- Co2 Mg1 Zr3 (space group P4/mmm, #123): PET-OMat-S (machine-learned potential) single-crystal elastic constant C44 29.27 GPa, Poisson's ratio (Hill) 0.363, vL (polycrystal) 4.360 km/s, aggregate shear-wave velocity VS 2.024 km/s, θD from elastic constants 257.2 K
- Au2SnSb (space group R3m): MACE-MPA-0 (machine-learned potential) single-crystal elastic constant C44 15.51 GPa, Poisson's ratio (Hill) 0.433, vL (polycrystal) 2.717 km/s, aggregate shear-wave velocity VS 0.935 km/s, θD from elastic constants 108.9 K
- Cu1 Pd2 Sc3 (space group P-3m1, #164): MACE-MPA-0 (machine-learned potential) single-crystal elastic constant C44 34.27 GPa, Poisson's ratio (Hill) 0.321, vL (polycrystal) 4.663 km/s, aggregate shear-wave velocity VS 2.394 km/s, θD from elastic constants 305.0 K
- CsCO3 (space group R-3c): DFT-PBEsol single-crystal elastic constant C44 4.59 GPa, Poisson's ratio (Hill) 0.379, vL (polycrystal) 2.532 km/s, aggregate shear-wave velocity VS 1.119 km/s, θD from elastic constants 132.2 K
- Mg3Sc4Rh (space group P4/mmm): PET-OMat-S (machine-learned potential) single-crystal elastic constant C44 48.61 GPa, Poisson's ratio (Hill) 0.266, vL (polycrystal) 5.390 km/s, aggregate shear-wave velocity VS 3.045 km/s, θD from elastic constants 360.2 K
- Sb1 Zn1 Zr4 (space group P4/mcc, #124): PET-MAD-S 1.6 (machine-learned potential) single-crystal elastic constant C44 69.28 GPa, Poisson's ratio (Hill) 0.284, vL (polycrystal) 4.834 km/s, aggregate shear-wave velocity VS 2.657 km/s, θD from elastic constants 316.7 K
- scheelite-type CaMoO4: DFT-PBEsol single-crystal elastic constant C44 34.04 GPa, Poisson's ratio (Hill) 0.301, vL (polycrystal) 5.522 km/s, aggregate shear-wave velocity VS 2.944 km/s, θD from elastic constants 419.1 K; vs experiment: C44 36.9 GPa (tetragonal 4/m, single crystal), Poisson's ratio 0.29, longitudinal speed of sound 5.634 km/s (293 K, Hill average from single-crystal elastic constants), transverse speed of sound 3.066 km/s (tetragonal, single crystal, 298 K, Hill average of single-crystal constants, adiabatic, ultrasonic pulse), Debye temperature 432.8 K (298 K, from elastic constants, Hill average from single-crystal elastic constants, ultrasonic pulse)
- AuCu8 (space group I4/mmm): EAM (force field) single-crystal elastic constant C44 83.25 GPa, Poisson's ratio (Hill) 0.362, vL (polycrystal) 4.871 km/s, aggregate shear-wave velocity VS 2.267 km/s, θD from elastic constants 329.4 K
- Au5 Pd4 (space group I4/mmm, #139): SevenNet-l3i5 (machine-learned potential) single-crystal elastic constant C44 53.55 GPa, Poisson's ratio (Hill) 0.393, vL (polycrystal) 3.531 km/s, aggregate shear-wave velocity VS 1.481 km/s, θD from elastic constants 194.6 K
- Bi1 Ni1 Te1 (space group P3m1, #156): SevenNet-l3i5 (machine-learned potential) single-crystal elastic constant C44 6.99 GPa, Poisson's ratio (Hill) 0.383, vL (polycrystal) 2.499 km/s, aggregate shear-wave velocity VS 1.088 km/s, θD from elastic constants 126.0 K
- Ag7Cu3 (space group P4mm): PET-OMAD-S (machine-learned potential) single-crystal elastic constant C44 64.10 GPa, Poisson's ratio (Hill) 0.363, vL (polycrystal) 4.084 km/s, aggregate shear-wave velocity VS 1.894 km/s, θD from elastic constants 257.3 K
- Co4 Pd1 (space group P-3m1, #164): PET-OMat-S (machine-learned potential) single-crystal elastic constant C44 70.22 GPa, Poisson's ratio (Hill) 0.296, vL (polycrystal) 5.513 km/s, aggregate shear-wave velocity VS 2.968 km/s, θD from elastic constants 432.2 K